Calculated properties

When the gas-phase dissociative ionization e⁻ + NbCl5(NMe3) → NbCl5 + NMe3⁺ + 2 e⁻ is calculated with PBE0-D3(BJ)//ωB97X-D3(BJ) (remark: not checked against measurements), the thermodynamic threshold energy at 0 K is 8.45 eV.

We ran PBE0-D3(BJ)//ωB97X-D3(BJ) on the gas-phase ion-pair formation e⁻ + CH2NMe2 → NMe2⁺ (rearranged) + CH2⁻ + e⁻ (parent molecule: dimethylaminomethyl radical) (remark: not checked against measurements) and found that its thermodynamic threshold energy at 0 K is 9.41 eV.

We ran B2GP-PLYP-D3(BJ)//ωB97X-D3(BJ) on the gas-phase dissociative ionization e⁻ + PMe2(OiPr) → PMe(OiPr) + CH3⁺ + 2 e⁻ (remark: not checked against measurements) and found that its thermodynamic threshold energy at 0 K is 12.69 eV.

We ran r2SCAN-D4//ωB97X-D3(BJ) on the gas-phase dissociative electron attachment e⁻ + In(OH)(Me-amd)2 → In(OH)(Me-amd)⁻ + Me-amd (Me-amd: N,N'-dimethylacetamidinato) (remark: not checked against measurements) and found that its thermodynamic threshold energy at 0 K is 1.32 eV.

When the gas-phase dissociative ionization e⁻ + V(iPr)Cl3 → V(iPr)Cl2⁺ + Cl + 2 e⁻ is calculated with CCSD(T)//ωB97X-D3(BJ) (remark: not checked against measurements; some of this molecule's thresholds have a large triples correction), the thermodynamic threshold energy at 0 K is 11.39 eV.

When the gas-phase dissociative ionization e⁻ + Pt(CO)3(NMe3) → Pt(CO)2(NMe3) + CO⁺ + 2 e⁻ is calculated with ωB97M-V//ωB97X-D3(BJ) (remark: not checked against measurements), the thermodynamic threshold energy at 0 K is 14.90 eV.

We ran PBE0-D3(BJ)//ωB97X-D3(BJ) on the gas-phase dissociative ionization e⁻ + CoCp(CO)(thf) → Co(CO)(thf) + Cp⁺ + 2 e⁻ (thf: tetrahydrofuran) (remark: not checked against measurements; a ground state's spin is unsure) and found that its thermodynamic threshold energy at 0 K is 11.25 eV.

When the gas-phase dissociative ionization e⁻ + Cr(CO)4(PH3) → Cr(CO)3(PH3) + CO⁺ + 2 e⁻ is calculated with ωB97M-V//ωB97X-D3(BJ) (remark: not checked against measurements), the thermodynamic threshold energy at 0 K is 15.78 eV.

When the gas-phase dissociative electron attachment e⁻ + Pt(CO)3(SMe2) → Pt(CO)3⁻ + Me2S is calculated with r2SCAN-D4//ωB97X-D3(BJ) (remark: not checked against measurements), the thermodynamic threshold energy at 0 K is -1.03 eV.

When the gas-phase dissociative electron attachment e⁻ + AsCl2(NHtBu) → AsCl2⁻ + NHtBu is calculated with CCSD(T)//ωB97X-D3(BJ) (remark: not checked against measurements; a ground state's spin is unsure), the thermodynamic threshold energy at 0 K is 1.09 eV.

We ran ωB97M-V//ωB97X-D3(BJ) on the gas-phase dissociative electron attachment e⁻ + La(NHMe)3 → La(NHMe)2 + NHMe⁻ (remark: not checked against measurements) and found that its thermodynamic threshold energy at 0 K is 3.36 eV.

We ran ωB97M-V//ωB97X-D3(BJ) on the gas-phase dissociative ionization e⁻ + Co(acac)(C2H4) → Co(C2H4)⁺ + acac + 2 e⁻ (acac: acetylacetonato) (remark: not checked against measurements) and found that its thermodynamic threshold energy at 0 K is 10.67 eV.

We ran CCSD(T)//ωB97X-D3(BJ) on the gas-phase electron-impact dissociative ionization CHF$_{2}$CF$_{2}$CHF$_{2}$ + e⁻ → F⁺ + CHF$_{2}$CF$_{2}$CHF + 2e⁻ (parent molecule: 1,1,2,2,3,3-hexafluoropropane) and found that its thermodynamic threshold energy at 0 K is 22.34 eV.

We ran ωB97M-V//ωB97X-D3(BJ) on the gas-phase dissociative electron attachment e⁻ + BMe2(Me-amd) → BMe2 + Me-amd⁻ (Me-amd: N,N'-dimethylacetamidinato) (remark: not checked against measurements) and found that its thermodynamic threshold energy at 0 K is 3.47 eV.

When the gas-phase dissociative ionization e⁻ + GaH(NMe2)2 → Ga(NMe2)2⁺ + H + 2 e⁻ is calculated with CCSD(T)//ωB97X-D3(BJ) (remark: not checked against measurements), the thermodynamic threshold energy at 0 K is 9.71 eV.

When the gas-phase dissociative electron attachment e⁻ + Zr(vinyl)(NMe2)3 → Zr(NMe2)3 + C2H3⁻ is calculated with r2SCAN-D4//ωB97X-D3(BJ) (remark: not checked against measurements), the thermodynamic threshold energy at 0 K is 2.84 eV.